First-principles data

formula; system; method; remark; shift in carbon 1s binding energy from that of carbon bonded to 3 H and N in cyclopentadienyltris(dimethylamido)hafnium vapour, on adding the work function of the surface without the adsorbate [eV]; initial-state part of the C 1s shift (relative to C bonded to 3 H and N in gaseous HfCp(NMe2)3, after adding the adsorbate-free surface's work function) [eV]; final-state (screening) part of the C 1s shift (relative to C bonded to 3 H and N in gaseous HfCp(NMe2)3, after adding the adsorbate-free surface's work function) [eV]
distorted form of the adsorbate-free c-TaN(100) surface; "C atom (bonded to 3 H and N; one of 6 alike) of intact adsorbed HfCp(NMe2)3, adsorbed at an areal density of 0.65/nm²"; r²SCAN ΔSCF on r²SCAN+rVV10 geometries; "not checked against measurements; the thin slab distorts; the surface is metastable, as it has a lower form; the slab is probably too thin, so it may be 0.4 eV off; a bond of the surface opens"; -1.28; 0.75; -2.03